Calculated properties

r²SCAN+U gives Al₂V₄O₉ (C2/c) (remark: has imaginary modes) a wavenumber of the most imaginary phonon mode of -184 1/cm, an upper limit of the phonon spectrum of 742 1/cm and a maximum longitudinal phonon frequency at the Gamma point of 734 1/cm.
r²SCAN with spin–orbit coupling predicts that conduction-band electrons in Cs₂PdI₂Cl₄ (I4/mmm) (remark: The undoped crystal's own electrons and holes change the coefficient by 10 μV/K or more up to 10¹⁹ per cm³ at 900 K, and the second set's often at heavier doping and lower temperature too. Those values hang on the gap, and on giving electrons and holes the same relaxation time. r2SCAN usually makes a gap too narrow. HSE06 gives these bands a gap of 1.30 eV) has a Seebeck coefficient at 600 K and a carrier concentration of 1e+18 cm⁻³ of -580 μV K⁻¹, a Seebeck coefficient at 600 K and a carrier concentration of 1e+19 cm⁻³ of -390 μV K⁻¹, a Seebeck coefficient at 600 K and a carrier concentration of 1e+20 cm⁻³ of -208 μV K⁻¹ and a Seebeck coefficient at 600 K and a carrier concentration of 1e+21 cm⁻³ of -51 μV K⁻¹.
r²SCAN+U and HSE06 gives Gd5V2O12 (C2) (remark: signs depend on the cell's orientation) a piezoelectric charge constant (d34) of -2.4 pC/N and a piezoelectric charge constant (d36) of 1.2 pC/N.
r2SCAN predicts that SrCaSi (Pnma) (at 300 K) has a third-order anharmonic force in classically sampled thermal configurations as a percent of the harmonic force of 18, a 100 × τ_4ph⁻¹/τ_total⁻¹ for heat-carrying modes of 8 and a percentage of lattice thermal conductivity from wave-like tunnelling of 6.
r2SCAN gives BaGeTeO₆ (P-31c) (at a temperature of 300 K) a median group velocity of heat-carrying phonons along the direction of highest thermal conductivity of 2.1 km/s and a median phonon lifetime (heat-carrying modes, κ_max direction) of 11 ps.
r²SCAN+rVV10 gives Sr₃BiP (Pnma) (at a temperature of 300 K) a phonon thermal conductivity of 0.84 W m-1 K-1, a kL (no isotope scattering) of 0.85 W m-1 K-1, a κL at 100 nm grain size of 0.70 W m-1 K-1, a lattice heat diffusivity of 0.78 mm²/s, a volumetric heat capacity at constant volume of 1.08 MJ/(m³ K) and a heat-capacity-weighted relative anharmonic linewidth (% of phonon frequency) of 2.5.
r2SCAN predicts that LiNbO₂ (R3m) has a longitudinal piezoelectric e constant maximised over direction of 0.97 C/m², a maximum longitudinal piezoelectric strain constant of 14.3 pC/N, a maximum shear piezoelectric coefficient d of 33.3 pC/N, a hydrostatic d coefficient magnitude of 0.8 pC/N, a largest longitudinal open-circuit electric field per unit uniaxial stress of 96.7 mV m/N and a largest squared electromechanical coupling coefficient for thickness vibration of 2.7 %.
HSE06 with spin–orbit coupling gives conduction-band electrons in chalcopyrite-type ZnGeP₂ a (S²σ/τ)_max at T = 300 K subject to abs(S) ≥ 100 μV/K of 10 ×10¹⁰ W/(m K² s).